Calculated properties

Formula & Space group & System & expt. & Theory & Remark & Electron band mass [m₀] \\
\hline
ZnS & No. 186 & - & ZnS (hexagonal (C6v)): electron mass 0.28 m_e (single crystal) & r2SCAN meta-GGA & - & 0.19 \\
Pb$_{2}$ZrSnO$_{6}$ & No. 123 & - & - & GGA-PBE & - & 0.30 \\
NiSnNb2O8 & C2/m & +1% biaxial strain in the (001) plane & - & GGA-PBE & doubtful & 5.83 \\
YNbO$_{4}$ & No. 115 & - & - & r2SCAN meta-GGA & doubtful & 0.69 \\
ferroelectric orthorhombic ZrO$_{2}$ & - & - & - & GGA-PBEsol & doubtful & 1.92 \\
β-cristobalite SiO$_{2}$ & No. 227 & P = 1.5 GPa & SiO2 (amorphous): electron mass 0.5 m_e (film, tunnelling effective mass, thermally grown thin oxide, Fowler-Nordheim tunnelling) & MS2 & - & 0.59 \\
Rb$_{2}$CaSnBr$_{6}$ & No. 123 & - & - & GGA-PBE & - & 0.20 \\
InGaO$_{3}$ & No. 155 & - & - & DFT-LDA & - & 0.18 \\
Pb$_{3}$SnTi$_{2}$O$_{9}$ & No. 123 & - & - & GGA-PBEsol & - & 0.69 \\
Mo$_{4}$SeTe$_{7}$ & No. 6 & (001) in-plane biaxial strain of +3%, no out-of-plane cell relaxation & - & GLLB-SC & - & 0.70 \\
HfSnO4 & P-3m1 & - & - & GGA-PBE & - & 0.46 \\
Ge$_{3}$Si$_{3}$N$_{8}$ & No. 166 & - & - & revPBE & - & 0.36 \\
AlB$_{6}$N$_{7}$ & No. 42 & - & - & PBE+D3(BJ) & - & 0.55 \\
Al2ScYO6 & P-3m1 & at the lattice parameters of YLuAl2O6 & - & GGA-PBEsol & - & 0.40 \\
GaAl$_{2}$N$_{2}$P & No. 4 & using the GaAl$_{2}$N$_{2}$As cell parameters & - & vdW-DF-cx & - & 0.21 \\
Cd$_{3}$HgTe$_{4}$ & No. 6 & - & - & GGA-PBE & doubtful: the gap is so narrow that the bands may be inverted & 0.03 \\